DFT results

crystal; symmetry; method; mean atomic volume [Å³ per atom]
NiLi6B4O10; P-1; PBE+U; 9.5
MgKHBr2; Pmmm; DFT-PBEsol; 22.8